Simulation summary

Q: What does r2SCAN-D4//ωB97X-D3(BJ) give for the gas-phase dissociative ionization e⁻ + Ru(dmbd) → Ru⁺ + dmbd + 2 e⁻ (dmbd: 2,3-dimethylbutadiene) (remark: not checked against measurements; an atom's spin-orbit lowering may be too small)?
A: The 0 K thermochemical threshold energy is 10.05 eV.

Task: estimate the ωB97M-V//ωB97X-D3(BJ) result for the gas-phase dissociative ionization e⁻ + Ge(vinyl)3 → Ge(vinyl)2 + C2H3⁺ + 2 e⁻ (remark: not checked against measurements).
Answer: 0 K thermochemical threshold energy 10.68 eV

Q: What does r2SCAN-D4//ωB97X-D3(BJ) give for the electron-induced fragmentation of a free Si(OSiH$_3$) molecule into a singly charged silicon cation, neutral SiH$_3$O and 2 outgoing electrons (remark: not checked against measurements)?
A: The 0 K thermochemical threshold energy is 13.33 eV.

Q: What does PBE0-D3(BJ)//ωB97X-D3(BJ) give for the gas-phase DEA pathway from CoO(OH)$_2$ to the fragment anion OH⁻ and its neutral counterpart CoO(OH) (remark: not checked against measurements; the double hybrid and the other functionals disagree)?
A: The 0 K thermochemical threshold energy is 0.56 eV.